First-principles data

[ωB97M-V//r2SCAN+rVV10] α-cristobalite SiO2(101) with 4.9 single silanols per nm², reaction O-HfI3* + NH3 → O-HfI2(NH2)* + HI (co-reactant's ligand exchange; following O-H* + HfI4 → O-HfI3* + HI; the grafted Hf is bonded to one O and one OH of the surface), 1.63 nm² cell (remark: r2SCAN+rVV10 missed its lab check on barriers; a lower path may exist): activation barrier (from the adsorbed state) = 2.07 eV, transition-state energy (relative to the separated reactants) = 0.82 eV, reverse barrier (from the adsorbed products) = 0.44 eV, overall barrier (largest rise from any state to a later one, desorption included) = 2.09 eV
[rev-vdW-DF2//r2SCAN+rVV10] stepped H-covered Si(001)-(2×1) with SB steps of the rebonded type, reaction SiHCl3(g) + H* → SiHCl2* + HCl(g) (exchange with a surface group; the two bonds swap partners) at a surface Si atom that is rebonded to a step, lateral cell area of 4.73 nm² (remark: not checked against measurements): activation barrier (from the adsorbed state) = 1.72 eV, transition-state energy (relative to the separated reactants) = 1.40 eV, reverse barrier (from the adsorbed products) = 1.14 eV, overall barrier (largest rise from any state to a later one, desorption included) = 1.72 eV